Calculated properties

We ran SCAN+rVV10 on ordered RuGe0.5Sn0.5 [No. 123] and found that its formation energy from the elements is -0.15 eV per atom.
When Ta2Sn [I4/mmm] is calculated with RPA@r2SCAN, the formation energy from the elements is -0.10 eV per atom.
When Li4CdN2 [No. 166] is calculated with DFT (r2SCAN), the formation energy from the elements is -0.39 eV per atom.
We ran DFT-LDA on ZrNbAs2 [No. 187] (remark: doubtful: it includes the strain energy of another functional's geometry) and found that its formation energy from the elements is -0.86 eV per atom.